Calculations on a substitutional zinc impurity at the silicon site in zinc blende Si<sub>0.5</sub>Ge<sub>0.5</sub> (an ordered alloy, charge 0, spin 1, about C3v symmetry, nucleus: Si with 4 Ge at 2.40 Å, 6.04 Å from the atom with the most spin, mean of 6 alike) with r²SCAN on HSE06 geometries (remark: probably depends on the cell's size) yield a net unpaired spin inside the atomic Voronoi polyhedron of 0.014 electrons.
With LAK ΔSCF on r²SCAN geometries, we obtain for an N atom (bonded to 1 Al at 1.93 Å and 4 Ta at 2.16 to 2.37 Å; bonded to the added Al; 0.3 Å into the electrode from the electrode's outer plane) at Al on Ta's site (in the electrode's outer plane) in a stack of amorphous HfO2 between TaN(001) electrodes with 4.8 more O per nm² (remark: atoms' shifts narrowly missed their lab check; one small model of the interface; the stack has a lower, rebuilt form) a XPS binding-energy shift of N 1s from the same atom's defect-free value of -0.43 eV.
With optB88-vdW on rev-vdW-DF2 geometries, we obtain for an ordered monolayer of the phosphonic acid C18H39O3P (R-PO(OH)2 → RPO3H* + ½ H2, R = octadecyl) on clean Nb(110) (5.21 molecules/nm², 2 per cell) (remark: not checked against measurements) a monolayer formation energy per molecule from the uncoated substrate and the vapor (negative values favorable) of -5.25 eV.
Calculations on AlMe2(OiPr) adsorbed on Si(111), with one CH3 on each top Si atom (coverage 0.87 per nm², intact) with HSE06-D3//r²SCAN+rVV10 (remark: not checked against measurements; counts from the monomer, though the vapour can be largely dimers) yield an E<sub>slab</sub>+ads − E<sub>slab</sub> − E<sub>ads</sub>,free of -0.55 eV.
With HSE06, we obtain for As on N's site in wurtzite AlN (P63mc) (net spin 1 μB at charge +1 and 0 μB at charge 0) a ΔQ (+1/0) of 1.60 amu^½ Å and a largest atom displacement on changing charge state, +1/0 of 0.23 Å.
Calculations on a pair made of a substitutional silicon impurity at the hafnium site and a substitutional silicon impurity at the hafnium site in monoclinic hafnium oxide (P2<sub>1</sub>/c) (net magnetization 1 μB (q = +1), 0 μB (q = 0)) with HISS yield a ΔQ (+1/0) of 3.77 amu^½ Å and a largest atom displacement on changing charge state, +1/0 of 0.27 Å.
With r²SCAN, we obtain for aluminum-doped antipolar orthorhombic Pbca ZrO<sub>2</sub> with 12.5% of cation sites taken by Al, 3.12% of O sites vacant for charge compensation and dopants filling consecutive adjacent cation planes normal to the polar-phase b axis (Zr<sub>28</sub>Al<sub>4</sub>O<sub>62</sub> supercell, zero stress) (remark: not checked against measurements; the polar phase is strongly distorted) a ΔE vs. Pca2_1 of 23.3 meV per formula unit.
With RPBE//rev-vdW-DF2, we obtain for SiHCl<sub>3</sub>/CH<sub>2</sub>CHCH<sub>2</sub>-covered δ-Ni<sub>2</sub>Si(100) (b < a < c, Ni-terminated, 2.9 CH<sub>2</sub>CHCH<sub>2</sub>/nm²) (A = 1.05 nm²) (remark: the same calculation in rev-vdW-DF2 missed its lab check on clean surfaces; the layer rearranges into a higher form than its reference, and a lower one may exist; a pose with a barely broken bond is lower; an adsorbed state may be short-lived; it may split as it lands) an E<sub>ads</sub> − E<sub>ads</sub>(clean surface), positive if weaker of 1.46 eV.
With a mean-field microkinetic model on r²SCAN+rVV10//rev-vdW-DF2 (worse than guessing on published processes), we obtain for TiSi₂ deposited by thermal ALD (TiI₄ pulse, then Si₂H₆ pulse) on Si/Ti-terminated C54-TiSi₂(131) (axes a < b < c) (doses: 10 Pa for 2 s then 100 Pa for 10 s, with 5 s purges) (remark: this model missed its lab check; some by-products' volatility is assumed; saturation is unsure, as dense layers rebuild the surface; no growth of TiSi2; that may be false, as this functional puts deposition too far uphill) a net growth per cycle (GPC) of Si at 100 °C of 0.00 atoms/nm², a net growth per cycle (GPC) of Ti at 100 °C of 0.00 atoms/nm², a net growth per cycle (GPC) of Si at 200 °C of 0.00 atoms/nm², a net growth per cycle (GPC) of Ti at 200 °C of 0.00 atoms/nm², a net growth per cycle (GPC) of Si at 300 °C of 0.0066 atoms/nm² and a net growth per cycle (GPC) of Ti at 300 °C of 0.00 atoms/nm².
Calculations on ZnEt2 adsorbed on InP(100)-(2×2), ending in P dimers with one H each (not dissociated, surface concentration 0.72E14 cm-2) with ωB97M-V//r²SCAN+rVV10 (remark: not checked against measurements) yield an E<sub>slab</sub>+ads − E<sub>slab</sub> − E<sub>ads</sub>,free of -0.87 eV.
With binary-encounter-Bethe (BEB) theory on G0W0 levels//ωB97X-D3(BJ), we obtain for gaseous Mo(NtBu)2(NMe2) (name: bis(tert-butylimido)(dimethylamido)molybdenum) (remark: not checked against measurements) a maximum of the total ionization cross section σ<sub>ion</sub>(E) for electron collisions of 43.4 Å² and an energy of the electron-impact ionisation cross-section maximum of 72 eV.
Calculations on atomic Ir adsorbed on Si-terminated IrSi(011) (axes b < a < c) precovered with 10.2 P per nm² (1.57 nm² cell) with r²SCAN+rVV10//rev-vdW-DF2 (remark: the same calculation in rev-vdW-DF2 missed its lab check on clean surfaces; the surface itself rearranges; the layer rearranges into a higher form than its reference, and a lower one may exist; an adsorbed state may be short-lived) yield a formation energy relative to Ir(s) of 0.44 eV and an E<sub>ads</sub> − E<sub>ads</sub>(clean surface), positive if weaker of -0.89 eV.